Simulation summary

r²SCAN run on Ba3RhAs3 (Pnma, orthorhombic) finished: calculated electronic band gap = 0.00 eV
HSE run on Th2PaAuAs2 (P-3m1, trigonal) finished: calculated electronic band gap = 0.00 eV